Calculated properties

- bare Ru(0001) surface, ordered monolayer of the phosphonic acid C4H11O3P (R-PO(OH)2 → RPO3H* + ½ H2, R = butyl), 3.17 molecules per nm², 1 per cell: BEEF-vdW on rev-vdW-DF2 geometries (remark: not checked against measurements) monolayer formation energy per molecule from the uncoated substrate and the vapor (negative values favorable) -1.69 eV, bare-surface work function Φ_0 5.23 eV
- amorphous InGaZnO4 of low density (4.75 g/cm³), Zn atom (bonded to 4 O; 2.74 Å from the defect) at interstitial H (charge +1; as a hydroxyl; nearest metals Zn at 2.4 Å, Ga at 2.5 Å, Zn at 2.7 Å, Zn at 3.3 Å and Zn at 3.3 Å): r²SCAN (remark: not checked against measurements; a learned potential made the glass; includes a lasting rearrangement of the glass; without the cell's charged background, about 0.2 eV higher per unit of positive charge; with the core hole its sign may differ) initial-state Zn 1s core-level binding energy shift relative to the Zn average in the defect-free film -0.53 eV, initial-state chemical shift of the Zn 1s XPS binding energy from the same atom's defect-free value 0.24 eV
- (100)-oriented TiO₂/GeO₂ superlattice in the rutile structure, 7 and 1 cation planes in turn, stress-free: GGA-PBEsol (remark: not checked against measurements) formation energy ΔE_f with respect to 0.875 TiO₂ + 0.125 GeO₂, both in the rutile structure 1.5 meV per formula unit
- TiN (Fm-3m), free-standing 0.79 nm diameter [111] nanowire, 38 atoms per repeat, as Ti19N19, 300 K, current along the wire: PBEsol on rescaled r2SCAN geometries (remark: not checked against measurements; the k-mesh may miscount a channel) ballistic conductance G with a rigid -0.2 eV shift of the Fermi level 1.49 G₀, ballistic conductance G with a rigid -0.1 eV shift of the Fermi level 1.10 G₀, ballistic conductance G with a rigid +0.1 eV shift of the Fermi level 2.88 G₀, ballistic conductance G with a rigid +0.2 eV shift of the Fermi level 2.09 G₀
- interstitial H near the interface of Hf0.5Zr0.5O2/SiO2 on Si(001), 0.3 Å into the amorphous SiO2 from interface 4, the lower (001) face of Si against SiO2, bonded to 1 O at charge +1, bonded to 1 Si at charge -1: HSE (remark: one site in one model; its depth differs with its charge; this method missed its lab check; includes rebonding) configuration-coordinate difference ΔQ between the +1 and -1 charge states 10.7 amu^½ Å
- abstraction TS for Al(C₂H₅)₃(g) + CH₃(g) → Al(C₂H₄)(C₂H₅)₂(g) + CH₄(g), doublet path: ωB97X-D3(BJ) abs(ν_imag) 1659 cm-1, length of the additional Al-C bond between the two reactants 2.84 angstrom, Mayer bond order of the extra aluminum–carbon bond connecting the two reactant fragments 0.18, q_Hirshfeld (first reactant fragment) -0.02 e, summed atomic spin populations Σρ_spin of the reactant 1 fragment 0.51
- Si₂N₂O (Cmc2₁), O vacancy defect, charge -1, spin 1/2, about C1 symmetry, nucleus: Si with 3 N at 1.79 to 1.83 Å and 1 Si at 2.38 Å, 2.38 Å from the atom with the most spin: r2SCAN on HSE06 geometries integrated spin magnetization in the atom's Voronoi volume 0.260 electrons
- wurtzite ZnO (P6₃mc), Ce-on-Zn substitution: HSE (remark: less sure for a partly filled d or f shell; the host's gap may be too narrow; not checked against measurements) (+/2+) defect level above the top of the valence band 1.38 eV, (+/2+) defect level below the bottom of the conduction band 1.17 eV
- an extra Mg atom in amorphous SiBCN with 8% H, Fermi level at mid-gap: HSE06 on r2SCAN geometries (remark: not checked against measurements; the glass is a bond-switching model; no lower charge was tried; the guest binds to a flaw of the glass in some cells) lowest-energy charge state 0.00 e
- *AlCl₂I → *AlClI + *Cl on the Al/Ni-terminated NiAl(110) facet: RPBE//rev-vdW-DF2 TS energy vs. gas-phase reactant -0.33 eV
- gaseous ZrH, name: zirconium monohydride: B2GP-PLYP-D3(BJ)//ωB97X-D3(BJ) (remark: not checked against measurements; a ground state's spin is unsure) vertical ionization energy 6.52 eV, adiabatic ionisation potential (AIP) 6.51 eV
- the reaction MoOCl3* + B* → MoOCl2* + BCl* on Mo(110): harmonic transition-state theory on r2SCAN+rVV10//rev-vdW-DF2 (remark: the same calculation in rev-vdW-DF2 missed its lab check on barriers; only an estimate, as no saddle converged) log10 of the forward rate coefficient in s⁻¹ per surface site at 200 °C, for unit coverages of the reactants -0.3, log10 of the forward rate coefficient in s⁻¹ per surface site at 300 °C, for unit coverages of the reactants 2.1, log10 of the forward rate coefficient in s⁻¹ per surface site at 400 °C, for unit coverages of the reactants 3.8, base-10 logarithm of the per-site reverse rate constant in s⁻¹ at 300 °C and unit coverages 6.1
- reaction Ti(CH2)* → Ti* + CH2* on Si-terminated C54-TiSi2(111): harmonic transition-state theory on r2SCAN+rVV10//rev-vdW-DF2 (remark: the same calculation in rev-vdW-DF2 missed its lab check on barriers; the saddle has no imaginary mode on a rigid slab) log10(k_1/s⁻¹), forward step, T = 200 °C 3.5, log10(k_1/s⁻¹), forward step, T = 300 °C 5.1, log10(k_1/s⁻¹), forward step, T = 400 °C 6.3, base-10 logarithm of the per-site reverse rate constant in s⁻¹ at 300 °C and unit coverages 7.6
- GaAs(110), with one OH on each top Ga and one H on each top As, etch step *AsH + HF(g) → F (on 1 Ga) + *AsH-H (HF splitting its H-F bond), 1.35 nm² cell: rev-vdW-DF2//r2SCAN+rVV10 (remark: not checked against measurements; the surface is metastable, as it has a lower form) pre-reaction adsorption energy, negative for a bound state -0.84 eV, energy of reaction, separated reactants to product 0.09 eV
- Al (Fm-3m), Pt on Al's site at the intrinsic stacking fault on (111): r2SCAN (VASP) Bader charge of Pt at the site nearest the fault plane -3.2 e, distance from Pt on the site closest to the fault plane to its nearest Al neighbor 2.694 angstrom, distance of the Pt atom from its nominal position when occupying the site nearest the fault plane 0.13 angstrom, platinum Bader net charge away from the fault (bulk-like site) -3.3 e, shortest Pt–Al bond length far from the fault 2.784 angstrom, Pt off-site displacement (far from the fault plane) 0.00 angstrom
- the aqueous oxidation of the Si-Si bond of SiF3-SiH3 (a cluster model of silicon) by H2O2, 3 further explicit waters, etchant at 1 mol/L, multistep oxidation: r2SCAN-D4/SMD//B3LYP-D4 (remark: this method missed its lab check; the change with temperature is unreliable) log10 of the Eyring rate constant per bond (s⁻¹) at 80 °C and 1 M etchant 7.4
- interstitial H in a non-crystalline In-Ga-Zn mixed oxide (In:Ga:Zn = 3:1:2 by moles of metal), 168-atom sample no. 6: DD-PBE0 + transition-state theory with r2SCAN prefactors (remark: a learned potential made the glass; the activation energy is too high, to judge by measurements; the highest saddle's energy is only estimated; corrected for the glass's own relaxation) activation energy of the defect's diffusivity at charge +1, 100 to 400 °C 1.05 eV, log₁₀(D₀ / cm² s⁻¹) for charge state +1, 100–400 °C -2.2
- alpha-AlF3 (R-3c), interstitial C, with the pure elements as reservoirs: HSE (remark: a lower state may be missing; the guest may have taken a host atom's site; not checked against measurements) ΔE_f(q = +4) with the Fermi energy at the VBM -7.46 eV
- pair of neutral O and Mg atoms in vacuum, lowest electronic state found, head-on collision, by centre-of-mass energy: scalar-relativistic r2SCAN (remark: not checked against measurements) r_min at 1000 eV 0.3028 angstrom, r_min at 3000 eV 0.1723 angstrom
- CHCHCHCCH(ads) → CHCHCH(ads) + CHC(ads) on RuAl(100) with Al termination: optB88-vdW//rev-vdW-DF2 (remark: the same calculation in rev-vdW-DF2 missed its lab check) intrinsic activation energy of the surface step, from the adsorbed reactant 1.42 eV
- gas-phase dissociative electron attachment e⁻ + PMe2(NEt2) → PMe(NEt2)⁻ + CH3: ωB97M-V//ωB97X-D3(BJ) (remark: not checked against measurements) thermodynamic energy threshold E_thr at 0 K 2.44 eV
- gaseous CuF, name: copper monofluoride: PBE0-D3(BJ)//ωB97X-D3(BJ) (remark: the double hybrid and the other functionals disagree) vertical ionization energy 10.37 eV
- non-crystalline In-Zn oxide of metal composition In:Zn = 1:1, Zn atom (bonded to 5 O at 1.94 to 2.35 Å), defect-free, quenched sample 3: LAK on r2SCAN geometries (remark: such values missed their lab check; a learned potential made the glass) C_Q(⁶⁷Zn) -21.1 MHz
- CCHCHC* dissociation to CCHCC* + H* at the (0001) surface of cobalt: RPBE//rev-vdW-DF2 (remark: not checked against measurements) ΔE_r (each adsorbed species calculated separately) 0.44 eV